Simulation summary

Calculations on the band of the antisymmetric stretch of H bonded to two Si (one mode per cell) at the reacting site after the step SiH3* → SiH* + H2(g) (at two bonded surface atoms (Si-SiH3 and Si-H)) on H/Si(110) (H-capped everywhere but the reacting site) (computational cell 1.3 nm² in area) with rev-vdW-DF2 (remark: the product may have lower forms) yield a band position (harmonic approximation) of 1525 cm-1.